Task: estimate the r2SCAN meta-GGA result for Fe4SiSnTi2(201) surface in No. 123 (remark: may be polar).
Answer: surface energy γ 2.3 J/m²

Q: What does r2SCAN meta-GGA give for ThFeAl in P-62m (elements: metals)?
A: The minimum anti-site pair energy is 0.44 eV.

Task: estimate the r2SCAN, against HSE06's band edges result for interstitial Cl in CaHfO3 in R3c.
Answer: donor energy level below the bottom of the conduction band 4.21 eV, defect acceptor level above the valence band edge 2.18 eV and depth of the defect's deepest level from the nearer band edge 2.18 eV

Task: estimate the vdW-DF3-opt2 result for O3SbTl in No. 148.
Answer: mass density 6.96 g/cm³ and E_hull (compound itself excluded from the hull) -84 meV/atom